Simulation summary

compound	symmetry	functional	result
KAs2Te	#15	r2SCAN+rVV10	ΔHf -0.5 eV atom⁻¹
TlSr2VO6	#14	DD-r2SCANH with spin-orbit coupling	minimum direct energy gap less the fundamental gap with the dielectric-dependent hybrid DD-r²SCANH 0.39 eV
Mg2ReH6	#225	DFT (r2SCAN)	theoretical band-gap energy 0.0 eV
Ca2CrRuO6	#14	r2SCAN+rVV10	net magnetic moment μ 0.0 μ_B/atom
Ni3Sn-type MoRh3	-	DFT (PBE)	net magnetic moment μ 0.0 μ_B/atom
MgS2O6	R-3	DFT (PBE)	ΔHf -1.6 eV atom⁻¹
L12 LaTl3	Pm-3m	DFT (r2SCAN)	shear modulus G 22 GPa; Young's modulus 57 GPa
Ba3MgTa2O9 (barium magnesium tantalum oxide)	#164	DFT (r2SCAN)	r2SCAN-calculated ε_inf 4.25